a Ga dangling bond back-bonded to three N atoms near the interface of SiO2 on the polar faces of Al0.25Ga0.75N (0.6 Å into the Al0.25Ga0.75N from interface 1, the metal face, (0001), of Al0.25Ga0.75N against SiO2, total charge 0, reaction: Ga• + H2O → Ga-OH + H) was studied in r²SCAN + transition-state theory with a kT/h prefactor (remark: one path at one site in one model; the released atom ends up bonded, not free; may include a change elsewhere in the stack; the reactants have a lower arrangement; not checked against measurements), where its common logarithm of the forward rate coefficient in s⁻¹, with zero-point correction, at 125 °C equals -4.3 and its common logarithm of the forward rate coefficient in s⁻¹, with zero-point correction, at 400 °C equals 2.9. the short-circuited Re(0001)/Pca2_1-Hf0.5Zr0.5O2(001)/Re(0001) heterostructure (8 cation planes thick, ordered alloy, hcp Re strained to fit the film, abrupt single-domain model, polarization counted from cubic fluorite) was studied in r²SCAN+rVV10 (remark: not checked against measurements), where its mean out-of-plane polar cation–anion displacement δz in the bulk crystal equals 0.29 Å. Within r²SCAN + T-matrix and Boltzmann transport, a ruthenium dopant on a gallium site in alpha-GaN (charge +1, no free-carrier scattering, 1e20 defects/cm³) (remark: this method missed its lab check on dopants that give free carriers; the defect's scattering is probably a little low) is found to have an avg. phonon-defect scattering rate (ΔIFC only, f = 1 THz) of 0.020 ns⁻¹, an avg. phonon-defect scattering rate (ΔIFC only, f = 1.5 THz) of 0.12 ns⁻¹, an avg. phonon-defect scattering rate (ΔIFC only, f = 2 THz) of 0.46 ns⁻¹, an avg. phonon-defect scattering rate (ΔIFC only, f = 3 THz) of 5.6 ns⁻¹, an avg. phonon-defect scattering rate (ΔIFC only, f = 4 THz) of 56 ns⁻¹ and an avg. phonon-defect scattering rate (ΔIFC only, f = 6 THz) of 29 ns⁻¹. Within rev-vdW-DF2, a single As-for-Ni substitution (site depth 0.7 Å) in Ni-terminated δ-Ni2Si(100) (axes b < a < c, As relaxes off the site) (remark: this method missed its lab check on pure metals; reference state: a host atom moved far off its site) is found to have an impurity segregation energy, E(this site) − E(same site type 3.8 Å deep) of -1.66 eV. An O atom (bonded to 3 In; 3.82 Å from the defect) at an O vacancy holding one H (charge +1; as H on metal; the missing O was bonded to 3 In; nearest metals In at 1.9 Å, In at 2.3 Å, In at 2.4 Å, In at 3.4 Å and In at 4.0 Å) in In2O3 with an amorphous structure was studied in r2SCAN (remark: such values missed their lab check; a learned potential made the glass), where its ¹⁷O quadrupolar coupling constant C_Q equals 3.79 MHz and its asymmetry parameter η of the electric field gradient tensor equals 0.38. Within LDA, the polar Pca2₁ phase of Hf0.5Zr0.5O2 with 6.25 cat.% Ge ((111) film at +2% biaxial strain, one quasi-random Hf15Zr15Ge2O64 cell, single domain, axis 1 the long one and 3 along the polarization as counted from fluorite) (remark: not checked against measurements) is found to have a C44 of 79 GPa, a C55 of 47 GPa and a C66 of 97 GPa. Within optB88-vdW//rev-vdW-DF2, the reaction AlH3* → AlH2* + H* on Ni(111) (remark: the same calculation in rev-vdW-DF2 missed its lab check; a reactant or product has no intact minimum; further bonds break past the saddle) is found to have an ETS − EIS, with the adsorbed reactant as initial state of 0.06 eV and an apparent activation energy relative to the gas-phase reactant of -2.26 eV. the gas-phase dissociation Rh(acac)3 → Rh(acac)2 + acac (acac: acetylacetonato) was studied in r²SCAN-D4//ωB97X-D3(BJ) (remark: not checked against measurements), where its BDE at 0 K equals 3.23 eV.